First-principles data

| Compound | Symmetry | System | Functional | Electron affinity [eV] |
|---|---|---|---|---|
| zinc silicon nitride (ZnSiN₂) | P3m1 | (112̄0) face, 9.1 Å thin film | PBE | 3.9 |